At the r2SCAN+rVV10 level, C14H10CuN6O4 (space group #9) shows a calculated band gap of 1.19 eV.

At the DFT (r2SCAN) level, Ti5Ge3C (space group #193) shows a permittivity at 633 nm (ε1) of 8.0 and a permittivity at 633 nm (ε2) of 22.

At the DFT (r2SCAN) level, La3Ni2Pd2Si4 (space group #71) (remark: metallic, and in good metals electrons carry most of the heat) shows a bulk over shear modulus of 2.43, a longitudinal sound speed of 5.02 km/s, a transverse sound speed of 2.59 km/s, a mean sound speed of 2.90 km/s, a Debye temperature of 321 K and a minimum lattice thermal conductivity of 0.78 W/(m K).

At the r2SCAN shifted to the HSE06 gap level, NaPbTaO5 (space group #15) shows a refractive index at long wavelengths of 2.10, an electronic permittivity of 4.42, a refractive index at 589 nm of 2.23, a birefringence at long wavelengths of 0.099, a birefringence at 589 nm of 0.142 and an onset of direct absorption at 1 per μm of 2.93 eV.

At the DFT (r2SCAN) level, Mo3B2 (space group #71) shows an interband ε2 (3 eV) of 20 and an interband ε2 (5 eV) of 15.

According to r2SCAN+U, Ba2NiOsO6 (space group Fm-3m) has a bulk modulus of 146 GPa.

At the DFT (r2SCAN) level, PaTi2O6 (space group P-31m) shows a calculated band gap of 0.23 eV.

At the DFT (r2SCAN) level, Sc3InP (space group #221) shows a plasma frequency of 2.47 eV, a rms Fermi velocity of 3.53 ×10⁵ m/s and a resistivity times mean free path of 28.4 ×10⁻¹⁶ Ω m².